formula; symmetry; system; theory; remark; result
ScBi2FeO6; R3; shear strain of +6.75% between the [11-20] and [0001] directions; PET-OMat-S (machine-learned potential); not the ground state; "E_strained − E_unstrained 8.526 meV per atom; shear stress τ 2.965 GPa"
Zn2SSe; Cm; +3.6% shear strain between [001] and [010]; PET-OMat-S (machine-learned potential); -; "E_strained − E_unstrained 2.458 meV per atom; shear stress τ 1.010 GPa"
Ca2NBr; R-3m; +2.25% biaxial strain in the (0001) plane, other dimensions held; DFT (LDA); -; "E_strained − E_unstrained 10.17 meV per atom; average in-plane stress (σ_xx + σ_yy)/2 (tensile > 0) 3.586 GPa"
wurtzite cadmium selenide; -; under uniaxial strain of +3% in the [0001] direction; PET-OMAD-S+D3(BJ) (machine-learned potential); -; "E_strained − E_unstrained 4.429 meV per atom; uniaxial tensile stress (negative in compression) 1.790 GPa"
BaSrGa8; C2/m; +1% uniaxial strain along [100]; PET-MAD-S 1.6 (machine-learned potential); -; "E_strained − E_unstrained 0.540 meV per atom; uniaxial tensile stress (negative in compression) 0.790 GPa"
W2C (ditungsten carbide); Pbcn; (001) in-plane biaxial strain of -0.8%; MACE-MPA-0 (machine-learned potential); -; "E_strained − E_unstrained 2.713 meV per atom; average in-plane stress (σ_xx + σ_yy)/2 (tensile > 0) -4.315 GPa"
zinc-blende GaAs; F-43m; -2.4% biaxial strain in the (001) plane; PET-OMat-S (machine-learned potential); -; "E_strained − E_unstrained 9.360 meV per atom; average in-plane stress (σ_xx + σ_yy)/2 (tensile > 0) -2.671 GPa"
Co2NiSi6; I4/mmm; +2% biaxial (100) strain at constant perpendicular cell length; GFN1-xTB (tight binding); -; "E_strained − E_unstrained 9.477 meV per atom; average in-plane stress (σ_xx + σ_yy)/2 (tensile > 0) 5.055 GPa"
CaCd2As2; P-3m1; (0001) in-plane biaxial strain of +1.5%; DFT-PBE; -; "E_strained − E_unstrained 3.422 meV per atom; average in-plane stress (σ_xx + σ_yy)/2 (tensile > 0) 1.596 GPa"
rock-salt MgS; Fm-3m; +1% biaxial strain in the (001) plane; PET-OMAD-S (machine-learned potential); -; "E_strained − E_unstrained 1.662 meV per atom; average in-plane stress (σ_xx + σ_yy)/2 (tensile > 0) 1.485 GPa"
BaFe2PbO6; P4/mmm; -2.4% biaxial strain in the (001) plane; MACE-MPA-0 (machine-learned potential); -; "E_strained − E_unstrained 9.486 meV per atom; average in-plane stress (σ_xx + σ_yy)/2 (tensile > 0) -5.155 GPa"
Nb2CN; R-3m; -2.25% biaxial (0001) strain at constant perpendicular cell length; SevenNet-l3i5 (machine-learned potential); -; "E_strained − E_unstrained 23.77 meV per atom; average in-plane stress (σ_xx + σ_yy)/2 (tensile > 0) -16.05 GPa"
PtPdNi2Si4; Pm; (010) in-plane biaxial strain of -2.4%; PET-OMat-S (machine-learned potential); -; "E_strained − E_unstrained 7.695 meV per atom; average in-plane stress (σ_xx + σ_yy)/2 (tensile > 0) -3.742 GPa"
Au2AgSn; Amm2; under uniaxial strain of +3% in the [001] direction; DFT-PBEsol; doubtful; E_strained − E_unstrained 1.017 meV per atom
rhombohedral antimony; R-3m; under uniaxial strain of -1% in the [11-20] direction; MS2; -; "E_strained − E_unstrained 0.476 meV per atom; uniaxial tensile stress (negative in compression) -0.549 GPa"
wurtzite H4NF; -; (0001) in-plane biaxial strain of -0.5%; DFT-r2SCAN; -; "E_strained − E_unstrained 0.050 meV per atom; average in-plane stress (σ_xx + σ_yy)/2 (tensile > 0) -0.157 GPa"
Sr2SeSO2; Cc; (001) in-plane biaxial strain of +2%; PET-MAD-S 1.6+D3(BJ) (machine-learned potential); -; "E_strained − E_unstrained 6.408 meV per atom; average in-plane stress (σ_xx + σ_yy)/2 (tensile > 0) 2.310 GPa"
zinc-blende SnGe; -; under uniaxial strain of -0.5% in the [111] direction; CHGNet 0.3.0 (machine-learned potential); -; "E_strained − E_unstrained -0.006 meV per atom; uniaxial tensile stress (negative in compression) 0.009 GPa"
Na2LiClBr2; P3m1; -3% biaxial (0001) strain at constant perpendicular cell length; PET-OMat-S (machine-learned potential); -; "E_strained − E_unstrained 7.576 meV per atom; average in-plane stress (σ_xx + σ_yy)/2 (tensile > 0) -1.819 GPa"
HfMoN2; P3m1; (0001) in-plane biaxial strain of -2.4%; MACE-MPA-0 (machine-learned potential); -; "E_strained − E_unstrained 18.08 meV per atom; average in-plane stress (σ_xx + σ_yy)/2 (tensile > 0) -11.88 GPa"
Ti8CN3; P2/m; under uniaxial strain of +3% in the [010] direction; PET-MAD-S 1.6 (machine-learned potential); -; "E_strained − E_unstrained 11.16 meV per atom; uniaxial tensile stress (negative in compression) 9.286 GPa"
PbZrBr6; -; freestanding sheet, under an in-plane biaxial strain of -3%; DFT (LDA); -; "E_strained − E_unstrained 5.767 meV per atom; average in-plane stress (tensile positive) -0.612 N/m"
AsI3 (arsenic triiodide); R-3; under uniaxial strain of +0.8% in the [1-100] direction; r²SCAN+D3(BJ); -; "E_strained − E_unstrained 0.147 meV per atom; uniaxial tensile stress (negative in compression) 0.165 GPa"
Li12Au4SO11; Amm2; under uniaxial strain of -0.75% in the [010] direction; DFT-PBEsol; -; "E_strained − E_unstrained 0.190 meV per atom; uniaxial tensile stress (negative in compression) -0.691 GPa"
ZrMoS4; -; freestanding sheet, under an in-plane biaxial strain of +0.5%; GFN1-xTB (tight binding); -; "E_strained − E_unstrained 0.560 meV per atom; average in-plane stress (tensile positive) 0.492 N/m"
Ba2SrTi3O9; P3m1; +1% uniaxial strain along [1-100]; MACE-MPA-0+D3(BJ) (machine-learned potential); -; "E_strained − E_unstrained 0.719 meV per atom; uniaxial tensile stress (negative in compression) 1.760 GPa"
W3MoO12; P4/mmm; -1% uniaxial strain along [001]; DFT-PBEsol; -; "E_strained − E_unstrained 2.960 meV per atom; uniaxial tensile stress (negative in compression) -6.568 GPa"
CrPt2CoO4; C2/m; (001) in-plane biaxial strain of -1.5%; SevenNet-0 (machine-learned potential); doubtful: it relaxed to a cell whose proportions differ from the given one's by over 8%; "E_strained − E_unstrained 3.588 meV per atom; average in-plane stress (σ_xx + σ_yy)/2 (tensile > 0) -3.236 GPa"
CoNi2Si6; Immm; +1.5% biaxial strain in the (001) plane; CHGNet 0.3.0 (machine-learned potential); -; "E_strained − E_unstrained 2.266 meV per atom; average in-plane stress (σ_xx + σ_yy)/2 (tensile > 0) 1.904 GPa"
cooperite (platinum(II) sulfide); -; +2% biaxial (001) strain at constant perpendicular cell length; DFT-PBEsol; -; "E_strained − E_unstrained 11.90 meV per atom; average in-plane stress (σ_xx + σ_yy)/2 (tensile > 0) 5.077 GPa"
Ge5SiN8; F-43m; -2% biaxial strain in the (001) plane; DFT-PBEsol; doubtful; E_strained − E_unstrained 11.42 meV per atom
LuYNi2In; Amm2; (100) in-plane biaxial strain of +1%; MACE-MPA-0 (machine-learned potential); -; "E_strained − E_unstrained 1.399 meV per atom; average in-plane stress (σ_xx + σ_yy)/2 (tensile > 0) 1.106 GPa"